DFT results

r²SCAN+U run on Na2MnCr2O6 (C2/m, monoclinic) finished: magnetisation = 0.29 T